crystal  symmetry  case  method  remark  highest stable charge [e]  lowest stable charge [e]
rhombohedral Sb2Te3  R-3m, no. 166  oxygen interstitial defect  HSE06 hybrid DFT  a lower state may be missing; a further charge may be stable; this method missed its lab check  0.00  -2